Simulation summary

PdHg (001) in P2₁3, t_film = 10.4 Å by r2SCAN+D3(BJ)-ATM+SOC (remark: doubtful: it includes the strain energy of another functional's geometry) => specific surface energy 1.0 J/m2
V₂MoSi (110) in Ama2, t_film = 9.6 Å by HSE06 (remark: doubtful: it includes the strain energy of another functional's geometry) => specific surface energy 3.0 J/m2
Cd₂SnSiAs₄ (100) in I-4, t_film = 9.0 Å by r²SCAN => specific surface energy 0.7 J/m2
Rb₃O₄F (100) in I4/mmm, t_film = 6.1 Å by LDA (remark: doubtful: it includes the strain energy of another functional's geometry) => specific surface energy 0.4 J/m2
Sc2MnRh3 in Cmmm, (010) surface, 19.7 Å film by PET-OMat-S (machine-learned potential) => specific surface energy 1.6 J/m2
RbGeF2Cl in P21/m, (010) surface, 12.0 Å film by r2SCAN-L (remark: doubtful: it includes the strain energy of another functional's geometry) => specific surface energy 0.2 J/m2
YGaGe (11-20) in P3m1, t_film = 6.2 Å by PBEsol (remark: doubtful: the cells may differ in a second way, such as a distortion that only some of them made, so their differences needn't come from the stated change) => specific surface energy 1.0 J/m2
SrMg2SnSi in I4mm, (100) surface, 6.9 Å film by LDA => specific surface energy 1.1 J/m2
LaSc₂In₃ (101) in P4/mmm, t_film = 10.3 Å by HSE06 (remark: doubtful: it includes the strain energy of another functional's geometry) => specific surface energy 1.1 J/m2
HfZn₈ (110) in I4/mmm, t_film = 11.7 Å by r²SCAN => specific surface energy 1.1 J/m2
Mg₄Sn₃ (001) in Immm, t_film = 11.3 Å by PBEsol => specific surface energy 0.7 J/m2
AlCu in P21/m, (010) surface, 11.9 Å film by vdW-DF-C09 => specific surface energy 1.8 J/m2
ZnSe in Pmmn, (010) surface, 6.1 Å film by PBEsol => specific surface energy 0.3 J/m2; vs experimental value: ZnSe (F-43m): surface energy 0.6 J/m² ((110) face, fracture energy, fracture experiments)
Tl₂ReCl₂Br₄ (001) in C2/m, t_film = 5.9 Å by r²SCAN (remark: not the ground state) => specific surface energy 0.1 J/m2
K5LiSb2 in R-3m, (10-10) surface, 8.6 Å film by r²SCAN => specific surface energy 0.4 J/m2
Hg₂SeTe (110) in Pmn2₁, t_film = 4.0 Å by r²SCAN => specific surface energy 0.2 J/m2
Ba₂Ag₆In (10-10) in P-3m1, t_film = 10.9 Å by MACE-MPA-0 (machine-learned potential) => specific surface energy 0.4 J/m2
CrCu₈ (100) in I4/mmm, t_film = 7.6 Å by PET-OMat-S (machine-learned potential) => specific surface energy 1.7 J/m2
BaAgP (11-20) in P6₃/mmc, t_film = 8.9 Å by r²SCAN => specific surface energy 0.8 J/m2
Ag₂AuVS₄ (100) in I-42m, t_film = 8.3 Å by HSE06 (remark: doubtful: it includes the strain energy of another functional's geometry) => specific surface energy 0.2 J/m2
Cd₃Se₂Te (010) in Imm2, t_film = 6.6 Å by HSE06 => specific surface energy 0.3 J/m2
Nb₆Mo (100) in C2/m, t_film = 15.3 Å by r2SCAN+SOC => specific surface energy 2.4 J/m2
TaNi₅ (100) in C2/m, t_film = 15.2 Å by HSE06 (remark: doubtful: it includes the strain energy of another functional's geometry) => specific surface energy 2.4 J/m2
Zr2MoGe2 in P4/mbm, (100) surface, 13.6 Å film by rev-vdW-DF2 (remark: doubtful: it includes the strain energy of another functional's geometry) => specific surface energy 2.3 J/m2
Ca2Au3Al4Si2 in Cmmm, (110) surface, 12.2 Å film by vdW-DF-cx (remark: doubtful: it includes the strain energy of another functional's geometry) => specific surface energy 1.3 J/m2
FrK₂CrO₄ (100) in I-42m, t_film = 15.9 Å by r²SCAN => specific surface energy 0.4 J/m2
Y₅RuCu₄ (110) in P4/mmm, t_film = 4.8 Å by MACE-MPA-0 (machine-learned potential) => specific surface energy 0.9 J/m2
La₃Ag₂Al₄ (110) in C2/m, t_film = 8.5 Å by vdW-DF-C09 (remark: doubtful: it includes the strain energy of another functional's geometry) => specific surface energy 1.3 J/m2
SrMnIrP₂ (100) in I-4m2, t_film = 5.9 Å by MACE-MPA-0 (machine-learned potential) => specific surface energy 1.2 J/m2
InGa₄AsSb₄ (010) in Cm, t_film = 6.5 Å by HSE06 => specific surface energy 0.5 J/m2
Ba₃Au₃Ag₂ (010) in Cmcm, t_film = 11.6 Å by LDA (remark: doubtful: it includes the strain energy of another functional's geometry) => specific surface energy 0.7 J/m2
Hf2IrSi2 in Immm, (100) surface, 7.5 Å film by HSE06 (remark: doubtful: it includes the strain energy of another functional's geometry) => specific surface energy 2.7 J/m2